Calculated properties

We ran LDA (VWN) on AlF$_{6}$Y (Fm$\bar{3}$m, #225) (+3% biaxial strain in the (001) plane) and found that its computed direct gap E$_{g}$,dir is 6.818 eV.